First-principles data

When formation of cyclo[C(CH$_2$CH$_3$)CH$_2$CH$_2$CH$_2$CH$_2$CH]* and H* from cyclo[C(CH$_2$CH$_3$)CH$_2$CH$_2$CH$_2$CH$_2$CH$_2$]* on the Mo(111) facet is calculated with r²SCAN+rVV10//rev-vdW-DF2 (remark: the same calculation in rev-vdW-DF2 missed its lab check), the activation energy from the adsorbed reactant is 0.25 eV.
We ran r²SCAN+rVV10//rev-vdW-DF2 on the surface reaction Ru(CO)$_4$_ads → Ru(CO)$_3$_ads + CO_ads on Ru(0001) with a H precoverage of 3.9 × 10¹⁴ atoms/cm² (1.02 nm² cell) (remark: the same calculation in rev-vdW-DF2 missed its lab check on clean surfaces' barriers; a ligand is bound by another atom than usual; an adsorbed state may be short-lived; the search may have missed a lower arrangement of the layer; an earlier saddle may be higher) and found that its activation energy from the adsorbed reactant is 0.40 eV.
We ran r²SCAN+rVV10//rev-vdW-DF2 on the surface reaction SiHCH$_2$CHCH$_2$_ads → CH$_2$CHCH$_2$_ads + SiH_ads at the Ni/Si-terminated (111) surface of NiSi (remark: the same calculation in rev-vdW-DF2 missed its lab check; the surface itself rearranges) and found that its activation energy from the adsorbed reactant is 0.98 eV.
When the reaction CH3OH* → CH2OH* + H* on Ir(111) is calculated with r²SCAN+rVV10//rev-vdW-DF2 (remark: the same calculation in rev-vdW-DF2 missed its lab check), the activation energy from the adsorbed reactant is 0.75 eV and the transition-state energy relative to the gas-phase reactant is -0.15 eV.
We ran r²SCAN+rVV10//rev-vdW-DF2 on the surface reaction C$_2$H$_5$_ads → C$_2$H$_4$_ads + H_ads on CoSi(100), Co/Si termination (remark: the same calculation in rev-vdW-DF2 missed its lab check; the slab's lower magnetic state isn't used) and found that its activation energy from the adsorbed reactant is 0.70 eV.
When cyclo[CH$_2$CH$_2$CH$_2$CH$_2$CH$_2$CH$_2$CH$_2$CH]* → cyclo[CH$_2$CH$_2$CH$_2$CH$_2$CH$_2$CH$_2$CHCH]* + H* on Al-terminated θ-CuAl$_2$(001) is calculated with RPBE//rev-vdW-DF2, the activation energy from the adsorbed reactant is 1.19 eV.
When the reaction H2O* → OH* + H* on Si-terminated tetragonal MoSi2(112) precovered with 12.1 O per nm² (1.24 nm² cell) is calculated with r²SCAN+rVV10//rev-vdW-DF2 (remark: the same calculation in rev-vdW-DF2 missed its lab check on clean surfaces' barriers; the surface itself rearranges; the layer has a lower arrangement that the search missed; may include a further rebuilding of the surface), the activation energy from the adsorbed reactant is 0.61 eV.
When the reaction CH3CHCHC(CH3)O* → CH3CCHC(CH3)O* + H* on Al/Ni-terminated NiAl(110) is calculated with rev-vdW-DF2 (remark: this method missed its lab check), the activation energy from the adsorbed reactant is 0.87 eV and the transition-state energy relative to the gas-phase reactant is -0.47 eV.